Relaxed structures from a DFT study of interstitial H near the interface of amorphous La2O3 on amorphous SiO2

They can include metastable forms and reference structures, such as a clean host or a free molecule. Learned potentials proposed many of the starting structures, and made any amorphous part.

A periodic cell (HLa72O248Si70, charge +1), relaxed in HSE06:
391
Lattice="11 11 0 -11 11 0 0 0 26.0342" pbc="T T T"
Si 1.335 3.88 0.064
La -6.105 10.416 0.104
La 4.886 10.437 0.085
Si 1.352 14.875 0.071
O -5.329 8.092 0.279
O 5.682 8.106 0.269
O 0.964 8.168 0.322
O 0.963 19.165 0.335
La -9.678 11.873 0.466
La 1.312 11.862 0.457
O -3.602 10.791 0.623
O 7.398 10.804 0.59
La -2.305 2.996 0.783
O 2.701 3.348 0.839
O 9.961 11.403 0.841
La -2.296 13.996 0.765
O 0.091 3.251 0.881
La -0.688 6.455 0.914
O -1.037 11.395 0.851
O 0.094 14.245 0.867
O 2.708 14.348 0.861
La -0.684 17.448 0.897
O -7.991 10.495 1.113
O 2.998 10.471 1.099
La 2.791 6.993 1.378
La 2.798 17.977 1.385
O -4.929 14.277 1.543
O 6.107 14.267 1.56
O -2.225 4.96 2.217
O -2.217 15.953 2.189
La -3.751 8.972 2.527
La 7.252 8.994 2.465
O -5.63 10.549 2.476
O 5.366 10.585 2.456
O 0.898 6.122 2.591
O -1.49 8.26 2.57
O 0.897 17.105 2.585
O -1.507 19.246 2.556
La -4.537 5.288 2.814
O -2.425 13.04 2.841
La -4.539 16.314 2.779
O 4.093 5.692 2.922
O 1.283 11.93 2.934
O 8.594 13.038 2.862
O 4.102 16.695 2.942
O -9.706 11.954 2.96
La 2.706 3.816 3.317
La -0.942 11.044 3.298
La 10.057 11.063 3.296
La 2.717 14.812 3.344
O -8.249 8.27 3.373
O 2.742 8.28 3.377
La 3.085 10.582 3.449
La -4.677 12.547 3.377
La 6.35 12.521 3.448
La -7.906 10.577 3.477
O 6.383 7.487 3.989
O -4.609 7.46 4.059
O -6.912 13.269 4.122
O 4.137 13.288 4.122
La -1.406 3.888 4.237
La 0.186 7.573 4.214
La -1.403 14.9 4.202
La 0.181 18.563 4.193
O -3.052 10.206 4.405
O 7.918 10.257 4.362
O -4.013 4.02 4.575
O -4.037 15.103 4.564
O 0.389 20.827 4.833
O 0.978 3.655 4.871
La -6.998 7.12 4.949
La 4.006 7.099 4.929
O 0.4 9.826 4.874
O 0.975 14.649 4.878
O -0.927 12.643 5.035
O -0.91 1.635 5.073
O 3.547 4.904 5.618
O 3.564 15.916 5.627
O -1.006 16.782 5.626
O -0.991 5.777 5.664
O -4.654 12.442 5.698
La 1.23 1.528 5.758
O 6.266 12.344 5.831
La 1.172 12.519 5.804
La 7.351 8.517 6.04
O -7.997 10.735 5.983
O 2.995 10.796 5.964
O 1.795 7.343 6.086
La -3.632 8.531 6.118
La -5.688 14.453 6.139
O 1.787 18.341 6.067
La 5.326 14.489 6.162
La -2.577 11.988 6.459
La 8.469 11.953 6.519
La 1.417 5.115 6.754
O 5.233 8.132 6.777
La 1.411 16.124 6.755
O -5.793 8.189 6.867
La 1.398 9.425 7.044
La 1.331 20.437 7.008
La 4.829 10.768 7.468
O -2.285 3.077 7.58
O -3.654 10.309 7.649
O -2.305 14.07 7.592
O 1.427 2.758 7.739
O 7.286 10.275 7.666
La -6.181 10.544 7.698
O 10.503 10.936 7.664
O -0.366 11.038 7.675
O 1.429 13.786 7.746
La -2.211 16.582 7.736
La -2.191 5.613 7.774
O -2.28 18.864 7.804
O -2.209 7.904 7.857
O -4.723 4.962 8.058
O -4.757 15.954 8.086
O -6.003 13.017 8.261
O 4.941 13.077 8.26
O -0.071 5.285 8.643
O 3.003 9.833 8.646
O -0.112 16.257 8.6
O -8.236 9.967 8.68
O 2.887 16.413 8.846
O 2.933 5.385 8.852
H 6.469 9.373 8.885
La 4.896 6.747 8.975
La -6.181 6.788 9.039
La -1.692 9.834 9.147
La -0.474 2.888 9.238
La 9.291 9.694 9.181
La -0.474 13.875 9.233
La 6.994 13.977 9.234
La -4.008 13.948 9.253
La -7.856 13.912 9.357
La 3.104 13.984 9.377
O 5.805 9.07 9.544
O -5.858 9.14 9.812
O -2.115 12.341 10.037
O 8.886 12.362 10.018
O -2.427 4.498 10.126
O -2.433 15.489 10.138
La 1.278 6.053 10.431
La 1.149 17.119 10.438
O 0.274 8.792 10.518
O 0.002 19.471 10.506
O 1.178 3.693 10.723
O 1.114 14.731 10.752
La -8.081 9.843 10.889
La 2.543 9.855 10.856
O -8.341 12.239 10.932
O 2.486 12.235 10.871
O 3.304 7.374 11.05
O -4.876 6.566 11.09
O 3.185 18.278 11.122
O 6.15 6.588 11.15
O -2.503 9.803 11.405
O 8.466 9.814 11.448
O 6.506 13.407 11.529
O -6.826 14.814 11.495
O 4.134 14.787 11.51
O -4.475 13.406 11.563
La -4.62 8.838 11.669
La 6.405 8.828 11.796
La -3 5.34 12.109
La -2.958 16.335 12.119
La -2.477 12.148 12.22
La 8.524 12.158 12.192
O 4.771 10.486 12.353
O -6.098 10.554 12.429
Si -5.617 14.183 12.393
Si 5.362 14.155 12.381
La 2.018 2.612 12.574
O -0.317 6.307 12.59
La 1.967 13.62 12.571
La 4.285 6.123 12.746
La -0.745 8.769 12.655
O -0.338 17.262 12.666
La -0.727 19.747 12.664
La 4.238 17.094 12.77
O 0.031 1.494 12.978
O -9.447 9.693 13.038
O 0.018 12.463 13.021
O 1.964 5.122 13.117
O 1.492 9.671 13.112
O -2.179 3.376 13.22
O -2.165 14.36 13.247
O 5.974 15.425 13.159
O -5 15.455 13.165
O 1.953 16.066 13.217
O -2.818 7.58 13.347
O 4.599 13.038 13.335
O -6.393 13.099 13.376
O -2.833 18.613 13.368
Si 4.708 11.427 13.642
Si -6.245 11.495 13.707
Si 0.586 5.66 13.773
Si 0.575 16.626 13.846
O -5.315 7.686 13.853
O 5.692 7.679 13.942
O -1.485 10.689 13.998
O 9.519 10.723 13.972
Si -0.386 0.815 14.401
O -7.663 11.201 14.439
O 3.316 11.184 14.44
Si -0.398 11.785 14.444
Si -8.949 10.199 14.474
Si 2.031 10.187 14.527
O 6.074 11.243 14.54
O -0.221 4.498 14.584
Si -3.875 7.743 14.577
Si 7.147 7.73 14.638
O -4.91 11.369 14.647
Si -1.53 3.515 14.681
Si -1.541 14.485 14.721
O -0.239 15.475 14.668
O 0.956 6.836 14.886
O 0.951 17.826 14.931
O -10.118 11.114 15.169
O 0.869 11.102 15.231
O -1.031 2.072 15.257
O -8.496 8.897 15.344
O -3.662 9.161 15.348
O -1.059 13.035 15.292
O 3.522 6.341 15.401
O 2.515 8.889 15.379
O 7.372 9.137 15.425
O 3.534 17.361 15.419
O -2.678 4.146 15.661
O -3.582 6.61 15.703
Si 2.23 7.35 15.736
O -2.702 15.093 15.695
O -3.525 17.578 15.726
Si 2.235 18.367 15.748
Si -4.29 10.528 15.9
Si 6.698 10.523 15.871
O -5.329 15.776 16.178
O 5.671 15.775 16.183
Si -3.731 5.155 16.365
Si -3.731 16.129 16.387
Si 4.251 5.418 16.585
O 7.789 11.459 16.62
Si 4.254 16.423 16.597
O -3.169 11.39 16.689
O -5.516 10.23 16.909
O 5.472 10.259 16.889
O 3.146 4.294 16.951
O 3.139 15.305 16.959
O 2.087 7.306 17.349
O 2.103 18.343 17.361
O 0.996 2.887 17.721
O 0.987 13.894 17.739
O 4.491 6.421 17.829
O 4.493 17.417 17.849
O -3.364 5.171 17.955
Si -2.691 12.145 18.031
Si 8.29 12.167 17.983
O -3.381 16.147 17.98
O -1.101 1.345 18.077
O -1.084 12.332 18.124
Si 2.404 3.531 18.172
O -3.408 13.586 18.184
O 7.586 13.611 18.173
Si 2.398 14.54 18.179
Si 3.341 7.429 18.388
Si 5.189 9.883 18.428
Si 3.349 18.432 18.41
O -7.07 8.912 18.53
O 3.913 8.915 18.486
Si -5.795 9.879 18.453
O -7.578 13.369 18.623
O 3.416 13.378 18.63
Si -0.228 2.545 18.732
Si -0.224 13.547 18.765
O -1.207 3.832 18.889
Si -2.825 3.952 18.878
O -1.218 14.822 18.925
Si -2.837 14.929 18.899
O -4.466 9.16 19.081
O 6.512 9.156 19.061
O -6.153 11.231 19.264
O 4.834 11.228 19.252
O 7.862 11.332 19.284
O 1.994 4.539 19.38
O -3.124 11.345 19.352
O 1.983 15.547 19.387
O 2.889 6.941 19.831
Si -7.222 12.308 19.785
Si 3.776 12.31 19.784
O 2.885 17.939 19.847
Si -3.384 9.922 20.024
Si 7.605 9.925 19.99
O 0.378 2.161 20.192
O 9.047 9.221 20.235
O 0.392 13.171 20.224
O -1.943 9.216 20.257
O -8.556 11.54 20.273
O 2.445 11.539 20.276
O -3.321 4.071 20.41
O -3.354 15.041 20.424
Si 2.53 5.537 20.529
Si 2.518 16.537 20.544
O -6.59 13.175 21
O 4.417 13.171 20.999
O 3.861 4.828 21.094
Si -9.889 12.01 21.077
Si 1.123 12.009 21.095
O 3.842 15.819 21.111
O 0.341 8.216 21.21
O 0.063 10.808 21.19
O 0.33 19.212 21.209
O 0.057 21.804 21.164
Si -0.729 9.417 21.336
Si -0.739 20.417 21.316
O -4.156 10.159 21.415
O 6.846 10.183 21.385
O 1.506 5.944 21.726
O 1.493 16.946 21.739
Si -6.594 14.534 21.867
Si 4.419 14.53 21.868
Si -3.517 3.83 21.989
Si -3.537 14.812 22.005
Si 1.356 7.492 22.246
O 2.875 8.107 22.233
O 2.863 19.107 22.248
O 5.904 14.873 22.343
Si 1.341 18.496 22.255
O -5.114 14.857 22.377
O 1.664 12.542 22.528
O -9.367 12.552 22.513
O -2.981 13.365 22.517
O 8.034 13.382 22.501
O -2.834 5.015 22.829
O -1.437 9.413 22.776
O -2.849 16.006 22.827
O -1.443 20.422 22.758
Si -4.685 10.086 22.903
Si 6.317 10.107 22.875
O -6.236 9.686 23.094
O 4.766 9.704 23.069
O -7.494 14.326 23.198
O 3.55 14.306 23.217
Si 3.881 8.392 23.444
Si -7.13 8.378 23.46
O -4.607 11.535 23.614
O 6.4 11.556 23.586
O -3.821 9.011 23.738
O 7.175 9.031 23.716
O -6.114 7.189 23.834
O 4.903 7.209 23.82
O 0.852 7.772 23.751
Si -8.547 13.189 23.766
Si 2.485 13.177 23.779
O 0.835 18.781 23.759
Si -3.447 12.652 23.908
Si 7.563 12.667 23.891
Si -2.246 19.713 23.936
O -1.984 7.132 24.039
Si -2.239 8.704 23.955
O -2.003 18.139 24.016
Si -2.686 5.685 24.291
Si -2.694 16.69 24.281
O -2.211 11.873 24.628
O 8.799 11.882 24.605
O 1.355 2.985 24.676
O 1.388 13.976 24.685
O -7.954 8.696 24.833
O 3.054 8.707 24.816
O -10.047 10.336 24.785
O 0.953 10.334 24.767
O -7.646 12.334 24.796
O 3.378 12.317 24.814
Si 1.35 8.824 24.947
O -4.035 13.708 24.943
O 6.974 13.717 24.932
O -4.128 5.985 25
O -4.132 16.984 25.003
Si 1.343 19.824 24.961
O -1.804 4.905 25.345
Si -5.485 6.827 25.31
Si 5.515 6.841 25.302
O -1.801 15.912 25.328
O -1.829 9.312 25.389
O 9.171 9.319 25.37
La -6.158 14.493 25.714
La 4.86 14.478 25.745
O 1.338 5.456 25.947
Si -2.176 10.822 25.916
Si 8.831 10.834 25.892
O 1.35 16.45 25.943
O 4.54 5.774 26.013
O 4.552 16.753 26.03

A periodic cell (HLa72O248Si70, net moment 1 μB), relaxed in HSE06:
391
Lattice="11 11 0 -11 11 0 0 0 26.0342" pbc="T T T"
O 4.573 16.747 -0.001
Si 1.342 3.868 0.081
La -6.13 10.431 0.09
La 4.877 10.435 0.095
Si 1.349 14.873 0.068
O -5.333 8.1 0.265
O 5.683 8.102 0.264
O 0.97 8.165 0.328
O 0.959 19.157 0.336
La -9.691 11.861 0.475
La 1.3 11.865 0.469
O -3.613 10.793 0.594
O 7.387 10.803 0.584
La -2.302 2.993 0.792
O 9.952 11.396 0.838
La -2.307 13.996 0.773
O 0.094 3.232 0.885
O 2.705 3.323 0.851
La -0.686 6.451 0.943
O -1.047 11.383 0.851
O 0.088 14.245 0.858
O 2.701 14.339 0.861
La -0.685 17.441 0.916
O -8.008 10.479 1.108
O 2.99 10.485 1.103
La 2.791 6.99 1.41
La 2.799 17.969 1.393
O -4.905 14.266 1.54
O 6.11 14.25 1.55
O -2.222 4.941 2.226
O -2.22 15.949 2.205
O -5.641 10.546 2.448
O 5.363 10.572 2.448
La -3.776 8.954 2.454
La 7.237 8.975 2.462
O 0.887 6.146 2.626
O -1.524 8.219 2.569
O 0.898 17.102 2.59
O -1.511 19.245 2.556
La -4.542 5.276 2.806
O -2.409 13.038 2.835
La -4.539 16.291 2.804
O 4.091 5.664 2.924
O 1.266 11.925 2.935
O 8.59 13.015 2.855
O 4.092 16.671 2.935
O -9.714 11.923 2.955
La 2.718 3.777 3.343
La -0.958 11.034 3.309
La 10.045 11.034 3.298
O -8.233 8.265 3.371
O 2.812 8.29 3.374
La -4.64 12.495 3.414
La 6.35 12.507 3.444
La 2.701 14.79 3.356
La -7.901 10.574 3.478
La 3.082 10.593 3.46
O -4.62 7.452 4.007
O 6.388 7.467 3.991
O -6.88 13.233 4.115
O 4.123 13.255 4.103
La -1.422 14.878 4.232
La 0.167 18.546 4.211
La -1.42 3.855 4.269
La 0.109 7.535 4.273
O -3.106 10.231 4.314
O 7.898 10.246 4.348
O 6.966 14.999 4.556
O -4.026 15.07 4.578
O 0.979 3.597 4.876
La -6.996 7.107 4.948
La 3.997 7.084 4.938
O 0.364 9.795 4.875
O 0.957 14.624 4.891
O 0.368 20.803 4.851
O -0.933 1.6 5.071
O -0.965 12.619 5.059
O 3.546 4.863 5.607
O 3.556 15.892 5.614
O -1.002 16.785 5.625
O -0.96 5.705 5.671
O -4.635 12.409 5.733
La 1.196 1.48 5.796
O 6.261 12.339 5.818
La 1.142 12.493 5.841
La 7.341 8.526 6.037
La -3.622 8.571 6.029
O -8.007 10.711 5.983
O 2.949 10.789 5.971
O 1.787 7.317 6.073
O 1.793 18.326 6.063
La -5.683 14.427 6.151
La 5.322 14.479 6.159
La 8.452 11.959 6.533
La -2.554 11.997 6.555
La 1.412 5.08 6.743
O -5.786 8.185 6.834
O 5.218 8.15 6.763
La 1.408 16.109 6.759
La 1.337 20.41 7.025
La 1.345 9.387 7.061
O -2.285 3.09 7.547
O -1.948 7.992 7.496
La 4.795 10.746 7.461
O -2.304 14.115 7.576
O 1.429 2.745 7.744
O -3.657 10.26 7.662
O 7.27 10.278 7.667
La -6.163 10.518 7.697
O 10.53 10.959 7.655
O -0.37 11.057 7.673
La -2.209 16.607 7.745
La -2.165 5.696 7.837
O 1.421 13.787 7.756
O -2.254 18.894 7.773
O -4.721 4.968 8.062
O -4.77 15.981 8.077
O 4.921 13.071 8.237
O -5.997 13.021 8.266
O -0.066 5.271 8.632
O 2.993 9.792 8.624
O -0.11 16.267 8.595
O -8.228 9.954 8.688
O 2.923 5.376 8.848
O 2.881 16.405 8.835
H 6.459 9.386 8.88
La -6.188 6.773 9.035
La 4.868 6.753 8.982
La -1.69 9.72 9.125
La -0.49 2.882 9.226
La 9.292 9.716 9.176
La -0.478 13.892 9.246
La 6.991 13.975 9.207
La -4.012 13.985 9.263
La -7.857 13.911 9.36
La 3.105 13.987 9.38
O 5.795 9.071 9.537
O -5.849 9.121 9.794
O 8.877 12.325 9.978
O -2.163 12.421 9.999
O -2.398 4.402 10.109
O -2.436 15.543 10.13
La 1.252 6.045 10.431
O 0.317 8.882 10.449
La 1.141 17.127 10.445
O -0.046 19.451 10.488
O 1.175 3.688 10.723
La 2.522 9.86 10.84
O 1.111 14.738 10.759
La -8.019 9.837 10.894
O -8.312 12.239 10.942
O 2.484 12.24 10.864
O 3.28 7.362 11.042
O -4.984 6.508 11.11
O 3.147 18.287 11.111
O 6.13 6.595 11.151
O 8.457 9.826 11.442
O -2.495 9.922 11.399
O 6.491 13.385 11.505
O -6.835 14.835 11.505
O 4.127 14.777 11.512
La -4.54 8.792 11.612
O -4.464 13.475 11.565
La 6.401 8.839 11.788
La -2.966 5.404 12.023
La -2.971 16.345 12.124
La -2.486 12.163 12.196
La 8.525 12.183 12.164
O 4.778 10.489 12.346
O -6.007 10.567 12.391
Si -5.623 14.213 12.403
Si 5.37 14.155 12.374
La 2.024 2.61 12.573
O -0.274 6.314 12.61
La -0.781 8.76 12.584
La 1.973 13.622 12.573
La -0.736 19.749 12.648
La 4.268 6.141 12.75
O -0.341 17.264 12.677
La 4.255 17.092 12.755
O 0.021 1.498 12.939
O -9.448 9.678 13.014
O 0.018 12.466 13.009
O 1.482 9.639 13.102
O 5.99 15.422 13.144
O -2.168 3.41 13.189
O 1.983 5.102 13.157
O -2.159 14.39 13.248
O -5.022 15.482 13.193
O 1.949 16.06 13.226
O 4.608 13.04 13.338
O -2.811 7.608 13.368
O -6.378 13.1 13.366
O -2.839 18.62 13.364
Si 4.702 11.428 13.634
Si -6.208 11.492 13.671
Si 0.605 5.658 13.8
O -5.311 7.708 13.836
O 5.688 7.697 13.945
Si 0.576 16.625 13.854
O -1.496 10.687 13.982
O 9.521 10.727 13.955
Si -0.386 0.824 14.367
Si -8.943 10.198 14.44
O -7.639 11.174 14.375
O 3.298 11.183 14.413
Si -0.408 11.778 14.424
Si 2.018 10.177 14.508
O 6.058 11.233 14.548
O -0.223 4.505 14.602
Si 7.144 7.737 14.635
Si -3.884 7.757 14.582
Si -1.537 3.529 14.656
O -4.9 11.384 14.65
Si -1.537 14.489 14.722
O -0.236 15.481 14.689
O 0.973 6.821 14.924
O 0.953 17.828 14.937
O -10.097 11.142 15.124
O -1.039 2.078 15.223
O 0.86 11.096 15.213
O -8.506 8.91 15.338
O -1.063 13.032 15.28
O 3.542 6.357 15.423
O 2.517 8.897 15.384
O 7.38 9.137 15.434
O -3.68 9.16 15.383
O 3.539 17.376 15.422
O -2.687 4.139 15.652
O -3.599 6.611 15.701
O -2.698 15.088 15.706
O -3.525 17.576 15.717
Si 2.237 18.378 15.743
Si 2.242 7.359 15.754
Si -4.297 10.54 15.905
Si 6.695 10.52 15.871
O -5.322 15.776 16.2
O 5.664 15.77 16.184
Si -3.736 5.153 16.352
Si -3.723 16.131 16.388
Si 4.262 5.427 16.601
O 7.784 11.465 16.614
Si 4.253 16.428 16.593
O -3.177 11.395 16.705
O 5.478 10.249 16.901
O -5.536 10.263 16.908
O 3.152 4.306 16.967
O 3.134 15.312 16.953
O 2.101 7.32 17.368
O 2.107 18.359 17.358
O 1.001 2.892 17.724
O 0.991 13.89 17.739
O -3.366 5.169 17.946
O 4.503 6.426 17.851
O 4.491 17.414 17.853
Si -2.692 12.153 18.04
Si 8.293 12.171 17.973
O -3.366 16.161 17.982
O -1.097 1.353 18.063
O -1.084 12.336 18.127
Si 2.407 3.538 18.18
O -3.404 13.597 18.192
O 7.585 13.611 18.175
Si 2.4 14.544 18.173
Si 3.351 7.433 18.407
Si -5.795 9.89 18.448
Si 5.197 9.886 18.441
Si 3.351 18.436 18.407
O -7.061 8.912 18.534
O 3.921 8.919 18.516
O -7.576 13.374 18.633
O 3.424 13.384 18.624
Si -0.228 2.549 18.727
Si -0.22 13.549 18.765
O -1.207 3.835 18.886
Si -2.827 3.955 18.872
O -1.208 14.828 18.926
Si -2.828 14.94 18.9
O -4.455 9.175 19.055
O 6.517 9.158 19.08
O -6.154 11.232 19.277
O 4.845 11.238 19.254
O 7.877 11.331 19.274
O 1.99 4.539 19.392
O -3.119 11.361 19.369
O 1.985 15.548 19.383
O 2.893 6.939 19.846
Si -7.221 12.312 19.793
Si 3.782 12.318 19.779
O 2.88 17.944 19.844
Si -3.383 9.927 20.017
Si 7.614 9.934 19.995
O 0.372 2.16 20.19
O 9.053 9.224 20.24
O 0.395 13.174 20.225
O -1.941 9.22 20.252
O -8.558 11.545 20.278
O 2.451 11.545 20.269
O -3.318 4.074 20.407
O -3.342 15.053 20.426
Si 2.527 5.536 20.542
Si 2.516 16.54 20.539
O -6.588 13.174 21.01
O 4.42 13.18 20.995
O 3.856 4.824 21.108
Si -9.89 12.016 21.081
Si 1.129 12.01 21.091
O 3.841 15.826 21.111
O 0.334 8.211 21.215
O 0.072 10.805 21.18
O 0.333 19.216 21.21
O 0.058 21.808 21.174
Si -0.729 9.42 21.332
Si -0.736 20.42 21.323
O -4.17 10.136 21.403
O 6.863 10.213 21.39
O 1.502 5.944 21.736
O 1.488 16.944 21.733
Si -6.59 14.533 21.877
Si 4.419 14.537 21.867
Si -3.516 3.83 21.986
Si -3.53 14.813 22.004
O 2.868 8.112 22.233
O 2.862 19.102 22.247
Si 1.351 7.493 22.253
O 5.905 14.883 22.338
Si 1.341 18.493 22.255
O -5.107 14.863 22.37
O 1.668 12.539 22.525
O -9.366 12.563 22.515
O -2.979 13.362 22.507
O 8.026 13.377 22.495
O -2.827 5.007 22.831
O -1.437 9.428 22.772
O -2.837 15.998 22.831
O -1.442 20.421 22.763
Si -4.685 10.075 22.897
Si 6.314 10.118 22.873
O 4.764 9.705 23.044
O -6.236 9.679 23.099
O -7.48 14.32 23.212
O 3.549 14.307 23.214
Si 3.877 8.4 23.44
Si -7.132 8.371 23.462
O -4.6 11.527 23.597
O 6.386 11.563 23.592
O -3.819 8.997 23.725
O 7.17 9.037 23.709
O -6.12 7.178 23.83
O 4.894 7.215 23.818
O 0.853 7.774 23.758
Si -8.543 13.186 23.775
Si 2.485 13.177 23.779
O 0.834 18.771 23.759
Si -2.235 8.7 23.945
Si -3.445 12.648 23.899
Si 7.557 12.67 23.891
Si -2.254 19.714 23.936
O -1.968 7.13 24.008
O -2.016 18.14 24.008
Si -2.672 5.689 24.288
Si -2.7 16.69 24.284
O -2.205 11.871 24.616
O 8.791 11.876 24.6
O 1.364 2.986 24.683
O 1.387 13.979 24.678
O -7.958 8.69 24.831
O 3.056 8.725 24.812
O -10.053 10.327 24.78
O 0.944 10.334 24.774
O -7.647 12.317 24.796
O 3.379 12.318 24.811
O -4.039 13.702 24.931
O 6.977 13.728 24.927
O -4.109 6.01 24.996
Si 1.35 8.827 24.956
O -4.147 16.976 24.988
Si 1.338 19.816 24.963
O -1.796 4.912 25.348
Si -5.479 6.827 25.306
Si 5.505 6.838 25.299
O -1.81 15.921 25.339
O -1.836 9.306 25.383
O 9.16 9.316 25.372
La -6.151 14.492 25.739
La 4.854 14.466 25.752
Si -2.179 10.821 25.904
Si 8.82 10.832 25.892
O 1.353 16.448 25.942
O 1.345 5.444 25.98
O 4.53 5.773 26.011
